DFT results

compound & symmetry & case & theory & remark & result \\
\hline
Co-doped (21-31) twin boundary in hcp Ru & - & substitutional (Ru replaced), solute loading 1.07 atoms per nm² & GGA-PBEsol & the functionals differ on the solute's moment & magnetic moment of the Co solute 0.00 μB \\
amorphous Ga-Zn oxide (Ga:Zn = 1:2) & - & O atom (neighbours Zn at 1.86 Å (which has 3 O), Ga at 1.87 Å (4 O), Ga at 1.97 Å (4 O); 2.21 Å from the defect) at an O vacancy (charge +2; the missing O was bonded to 1 Ga and 3 Zn; nearest metals Ga at 2.1 Å, Zn at 2.2 Å, Zn at 2.4 Å, Zn at 3.1 Å and Zn at 3.1 Å), 1 eV broadening, energy scale calibrated to ZnO's measured peak & LAK with a full core hole on r²SCAN geometries & such values missed their lab check; a learned potential made the glass & onset of the O K-edge absorption (where the cross-section reaches 0.25 Mb) 532.21 eV; centroid of the O K-edge absorption (over 528 to 548 eV) 538.68 eV; peak energy of the O K-edge absorption (1st of 3 peaks) 533.8 eV; peak energy of the O K-edge absorption (2nd of 3 peaks) 535.6 eV; peak energy of the O K-edge absorption (3rd of 3 peaks) 543.2 eV \\
reaction Ru(tmm)(CO)3* → Ru(CO)3* + tmm* on Al/Ru-terminated RuAl(110) & - & tmm: trimethylenemethane & harmonic transition-state theory on RPBE//rev-vdW-DF2 & a pose with a barely broken bond is lower; DFT didn't follow the whole path & log10 of the forward rate constant in s⁻¹ (200 °C) 9.8; log10 of the forward rate constant in s⁻¹ (300 °C) 10.3; log10 of the forward rate constant in s⁻¹ (400 °C) 10.7 \\
aqueous cleavage of the Si-O bond of Si(CH3)2-O in the ring Si(CH3)2O(SiH2O) (a cluster model of a low-k organosilicate) by acid hydrolysis with H3O⁺ & - & associative pathway, 3 additional explicit waters, etchant concentration 1 mol/L & ωB97M-V/SMD//B3LYP-D4 & this method missed its lab check; probably too high, as the hydronium must stay beside the bond & electronic energy of the reactant complex relative to the separated reactants -29.8 kJ/mol; electronic energy of the first transition state relative to the separated reactants (Si-O forms) -15.2 kJ/mol; electronic energy of the intermediate relative to the separated reactants (adduct) -18.8 kJ/mol; electronic energy of the second transition state relative to the separated reactants (Si-O breaks and H transfer) -12.6 kJ/mol; electronic energy of the product complex relative to the separated reactants -124.4 kJ/mol \\
cubic AlSb & #216 & tellurium on the antimony sublattice at the Sb-core 30° Shockley partial dislocation, Burgers vector 1/6⟨112⟩, line along ⟨110⟩, glide plane (111), core structure: glide set, with its core atoms paired along the line, one defect per 17.5 Å of line & r2SCAN meta-GGA & - & distance from Te to its nearest atom (in the bulk, charge +1) 2.77 Å; Löwdin charge of Te (in the bulk, charge +1) 0.12 e \\
WSi2 & - & step along [3-31] on the (110) surface, C11b structure, unreconstructed, one layer high, from the vicinal (5 4 -3) surface with terraces 10.2 Å wide, mean over the Si atoms with 6 neighbours within 3.13 Å & GGA-PBEsol & - & outward displacement from the bulk site (normal to the vicinal surface) -0.03 Å; mean change in its bond lengths from the bulk -0.5 % \\
bare Ir(100) following nitrogen adsorption, 6.8 × 10¹⁴ cm⁻² N added & - & 1.18 nm² slab cell & r²SCAN+rVV10 & from a provisional projection & mean ICOHP of the intact back bonds to Ir before the modification (surface Ir bonded to 1 N of the added atoms) -1.62 eV; mean ICOHP of the intact back bonds to Ir after the modification (surface Ir bonded to 1 N of the added atoms) -1.36 eV \\
hydroxylated m-HfO$_2$(-111) surface (OH coverage: 2.3 nm⁻² terminal, 2.3 nm⁻² bridging) & - & band of the Si-O stretch of O bonded to Hf and Si (one mode per cell) at the reacting site after the step O-H* + Si2Cl6 → O-Si(SiCl3)Cl2* + HCl (SiCl3 = trichlorosilyl), 1.3 nm² per periodic cell & GGA-PBEsol & such values missed their lab check in r2SCAN+rVV10; the product may have lower forms & harmonic wavenumber 860 cm-1 \\
Al-terminated θ-CuAl$_2$(001)/Ta-terminated TaN(0001) (WC type) coincidence interface with S on the Cu site & - & one solute per 1.08 nm² of interface, lattice-matched at 3:15 surface cells with a 15° twist, mismatch strain of 0.1% and -3.7% taken up by TaN & r2SCAN meta-GGA & this method missed its lab check; an idealized interface, with no sites tried inside the TaN; the fracture surfaces are metastable; may depend strongly on the coverage; the host has moments that may be an artifact; the conductor would break within itself first & Rice-Wang change in the work of separation per solute atom (negative if embrittling) (solute on the CuAl2 fracture surface) -2.04 eV; change in the work of separation per area (solute on the CuAl2 fracture surface) -0.30 J/m² \\
CH$_3$C(CH$_3$)NC(CH$_3$)N/NiAl(110) adsorption system (Al/Ni-terminated, 12.8 Al/nm² preadsorbed) & - & slab cell with a surface area of 0.94 nm² & rev-vdW-DF2 & - & work function change on adsorption -0.70 eV; highest harmonic wavenumber of the adsorbate 3081 cm-1 \\
amorphous In-Zn oxide (In:Zn = 1:3) & - & O atom (bonded to 1 In and 3 Zn; to 1 In and 2 Zn without the defect; 2.72 Å from the defect) at an O vacancy (charge 0; the missing O was bonded to 4 Zn; nearest metals Zn at 1.2 Å, Zn at 1.5 Å, Zn at 2.6 Å, Zn at 3.0 Å and Zn at 3.0 Å) & r2SCAN meta-GGA & such values missed their lab check; a learned potential made the glass; it may ionize in a larger cell; includes a lasting rearrangement of the glass & quadrupole coupling C_Q of ¹⁷O 1.80 MHz; field-gradient asymmetry η 0.20 \\
amorphous InGaZnO_x (In/Ga/Zn molar ratio 1/3/2) & - & Ga atom (neighbours O at 1.84, 1.84 and 1.90 Å; nearest metal Ga at 2.73 Å; 2.52 Å from the defect) with the most spin in its sphere at an O vacancy (charge +1; the missing O was bonded to 3 Ga; nearest metals Ga at 2.1 Å, Ga at 2.5 Å, Ga at 2.6 Å, Zn at 2.7 Å and Ga at 3.5 Å) & r2SCAN meta-GGA & a learned potential made the glass; this form is never the stable one in HSE06 & net s spin on the atom (in its PAW sphere) 0.100 electrons; net p spin on the atom (in its PAW sphere) 0.100 electrons; net d spin on the atom (in its PAW sphere) 0.010 electrons \\
a-In-Zn-O (cation ratio In:Zn = 1:2) & - & Zn atom (bonded to 4 O at 1.95 to 2.03 Å), pristine, quenched model 5 & r2SCAN meta-GGA & such values missed their lab check; a learned potential made the glass & quadrupole coupling C_Q of ⁶⁷Zn 22.6 MHz; field-gradient asymmetry η 0.62 \\
orthorhombic IrSi & #62 & interstitial bromine ($\mathrm{Br_{i}}$) diffusion, host Si pushed off its site and replaced by Br in the relaxed initial state & RPBE on rescaled r²SCAN geometries & not checked against measurements; the lowest interstitial has a host atom off its site, which may take a high barrier to reach; the small cell strains the interstitial, raising its energy; the small cell strains the saddle, raising its energy & migration barrier for diffusion within the (001) plane (without zero-point energy) 1.53 eV; migration barrier for diffusion within the (001) plane (with zero-point energy from r2SCAN) 1.53 eV \\
alpha-quartz SiO2 & P3221 & Mg on Si's site next to interstitial Li, charge 0, spin 1/2, about C1 symmetry, nucleus: Si with 4 O at 1.60 to 1.63 Å, 3.32 Å from the atom with the most spin & PBEsol on HSE06 geometries & - & net spin on the atom (in its Voronoi cell) 0.000 electrons \\
a shorted capacitor of polar (Pca21) Hf0.5Zr0.5O2 (001) between N-ended HfN(111) electrodes & - & 8 cation planes thick, ordered alloy, rock-salt HfN strained to fit the film, abrupt single-domain model, polarization counted from cubic fluorite, planes counted from the interface that the polarization points away from & r²SCAN+rVV10 & not checked against measurements; the electrode is strained by up to 5.3%; an electrode reconstructed & mean cation Bader charge in cation plane 7 2.64 e; mean cation Bader charge in cation plane 8 2.54 e \\